First-principles data

We ran PBEsol+SOC on the Fe3Pd5 (110) surface (No. 123) (3.8 Å film) and found that its magnetization M is 1.4 μB per atom.
We ran r²SCAN+rVV10 on the BaFe2H6 (10-11) surface (No. 191) (12.3 Å film) and found that its magnetization M is 0.6 μB per atom.
We ran LDA on U2SbN2 (I4/mmm) and found that its magnetization M is 0.6 μB per atom.
When a 2D sheet of FeWO4Cl (No. 129) (1 layer) is calculated with vdW-DF-cx (remark: not the ground state), the magnetization M is 0.7 μB per atom.
When the (010) surface of MnCo3Ga2 (Cmmm) (11.9 Å film) is calculated with r2SCAN, the magnetization M is 1.0 μB per atom.
When the (100) surface of V2AgO6 (P-1) (10.4 Å film) is calculated with PBEsol+U (remark: doubtful), the magnetization M is 0.1 μB per atom.
We ran r2SCAN on V2Cr2Al5 (No. 71) (remark: doubtful) and found that its magnetization M is 0.2 μB per atom.
We ran r2SCAN on SrMnPdAs2 (No. 119) and found that its magnetization M is 0.8 μB per atom.
We ran HSE06 on VMoF6 (No. 123) and found that its magnetization M is 0.6 μB per atom.
We ran PBEsol on rock-salt CrN (remark: not the ground state) and found that its magnetization M is 0.9 μB per atom.
When U2N2Te (I4/mmm) is calculated with HSEsol, the magnetization M is 0.8 μB per atom.
When the La2FeAlO6 (100) surface (No. 87) (10.8 Å film) is calculated with PBEsol (remark: not the ground state), the magnetization M is 0.5 μB per atom.
We ran r2SCAN on the CoV (10-10) surface (No. 194) (12.2 Å film) (remark: doubtful) and found that its magnetization M is 0.6 μB per atom.
When the Heusler NbCo2Al (110) surface (No. 225) (8.3 Å film) is calculated with PBEsol, the magnetization M is 0.1 μB per atom.
We ran PBEsol on the Ti2Au3 (100) surface (No. 129) (11.8 Å film) and found that its magnetization M is 0.1 μB per atom.
We ran r2SCAN on a slab model of the (110) surface of Mn2Fe3Co2 (about 11 Å thick (on the ordered crystal's own axes), with Pt for the outermost Co) and found that its magnetization M is 2.6 μB per atom.
When NiCuF6 (R-3) is calculated with HSE06 (remark: doubtful), the magnetization M is 0.1 μB per atom.
When a slab model of the (100) surface of Y4Ru3Ni (about 7 Å thick ({110} on the underlying cubic axes), with Co for the outermost Ni) is calculated with HSE06, the magnetization M is 0.3 μB per atom.
We ran HISS on the GdPtSi (110) surface (No. 109) (4.3 Å film) and found that its magnetization M is 2.5 μB per atom.
We ran HISS on the CdCoOS (101) surface (No. 129) (10.2 Å film) and found that its magnetization M is 0.8 μB per atom.
We ran r2SCAN on the FeCoNi4 (110) surface (No. 25) (4.0 Å film) and found that its magnetization M is 1.4 μB per atom.
When IrCo4 (I4/mmm) is calculated with HSE06, the magnetization M is 1.7 μB per atom.
When MgHg2MnTe4 (No. 115) is calculated with HISS, the magnetization M is 0.6 μB per atom.
When the CoFe (110) surface (No. 221) (4.0 Å film) is calculated with PBEsol+SOC, the magnetization M is 2.3 μB per atom.
When RbMnP (P4/nmm) is calculated with LDA, the magnetization M is 0.6 μB per atom.
When Cr2Pd2Ag3Au (No. 69) is calculated with LDA, the magnetization M is 1.1 μB per atom.
When the Nb6Mn5Ru (001) surface (No. 71) (6.5 Å film) is calculated with HSE06, the magnetization M is 0.7 μB per atom.
When the (11-20) surface of UCuGe (P-6m2) (4.1 Å film) is calculated with LDA+SOC (remark: doubtful: differences from other cells or methods may come from unequal k-meshes, smearings or other settings), the magnetization M is 0.6 μB per atom.
We ran HSE06 on Na3LiMn2Br4Cl4 (No. 6) and found that its magnetization M is 0.7 μB per atom.
When MnPdO4 (No. 12) is calculated with rVV10 (remark: not the ground state), the magnetization M is 0.5 μB per atom.
We ran HSE06 on Hf2CrN3 (No. 71) and found that its magnetization M is 0.5 μB per atom.
When the (11-20) surface of RuNi2Cu2 (R-3m) (6.4 Å film) is calculated with PBEsol+SOC, the magnetization M is 0.1 μB per atom.